Calculated properties

At the PBEsol level, Sr$_2$CuInO$_3$S [P4/nmm] shows a volume of 16 Å³ per atom. According to the RPA on formation and cohesion (on r2SCAN's orbitals), La$_2$ScSi$_2$ [P4/mbm] has a RPA energy of formation ΔE$_f$ of -0.72 eV atom⁻¹.